WTaCu2 [P-6m2] (on the lattice of TiTaCu2) was studied in TM, where its mean density of states in a window of roughly ±0.2 eV centred on E$_F$ equals 0.714 states/eV per atom and its mean magnitude of the group velocity on the Fermi surface equals 4.301 10⁵ m/s.
tetragonal AgCu$_2$Pt [I$\bar{4}$m2] was studied in PBEsol, where its mean density of states in a window of roughly ±0.2 eV centred on E$_F$ equals 0.351 states/eV per atom, its Voigt–Reuss–Hill shear modulus equals 36.08 GPa, its VRH Young's modulus equals 101.4 GPa, its second-order elastic constant C$_{11}$ equals 194.5 GPa, its second-order elastic constant C$_{12}$ equals 179.1 GPa and its second-order elastic constant C$_{13}$ equals 160.1 GPa.
Within optB88-vdW, trigonal Ta$_2$Mo$_3$C$_2$N$_3$ [P3m1] is found to have a mean density of states in a window of roughly ±0.2 eV centred on E$_F$ of 0.213 states/eV per atom.
Within HSE03+SOC, cubic antiperovskite Ca3AuN is found to have a mean density of states in a window of roughly ±0.2 eV centred on E$_F$ of 0.361 states/eV per atom.
tetragonal LaRhSn$_3$ [I4mm] was studied in HSE06, where its mean density of states in a window of roughly ±0.2 eV centred on E$_F$ equals 0.301 states/eV per atom.
Within LDA, tetragonal SrN$_2$ [I4/mmm] is found to have a mean density of states in a window of roughly ±0.2 eV centred on E$_F$ of 0.475 states/eV per atom and a mean magnitude of the group velocity on the Fermi surface of 5.482 10⁵ m/s.
Within HSE06, rhombohedral VTiCN [R3m] (at 5 GPa) is found to have a mean density of states in a window of roughly ±0.2 eV centred on E$_F$ of 0.292 states/eV per atom and a mean magnitude of the group velocity on the Fermi surface of 5.817 10⁵ m/s.
orthorhombic Ga$_3$SbNAs$_3$ [Amm2] (using the Ga$_3$AlNAs$_3$ cell parameters) was studied in PBEsol, where its mean density of states in a window of roughly ±0.2 eV centred on E$_F$ equals 0.323 states/eV per atom.
orthorhombic Ga$_2$NSb [Pmc2$_1$] (uniaxial [100] strain of -1.2%) was studied in PBEsol, where its mean density of states in a window of roughly ±0.2 eV centred on E$_F$ equals 0.243 states/eV per atom, its strain energy equals 0.764 meV per atom and its uniaxial stress (+ tensile, − compressive) equals -0.990 GPa.
Within r2SCAN, tetragonal ordered CuIn$_{0.2}$Al$_{0.8}$ [P4/mmm] is found to have a mean density of states in a window of roughly ±0.2 eV centred on E$_F$ of 0.260 states/eV per atom.
cubic PtAlSn [F$\bar{4}$3m] was studied in r2SCAN, where its mean density of states in a window of roughly ±0.2 eV centred on E$_F$ equals 0.320 states/eV per atom, its mean magnitude of the group velocity on the Fermi surface equals 10.39 10⁵ m/s, its polarization-averaged intraband plasma energy equals 7.212 eV and its ⟨ρλ⟩ (orientational average) equals 10.76 10⁻¹⁶ Ω m².
WNi4 [I4/m] (+2% uniaxial strain along [100], other dimensions held) was studied in optB88-vdW, where its mean density of states in a window of roughly ±0.2 eV centred on E$_F$ equals 0.922 states/eV per atom.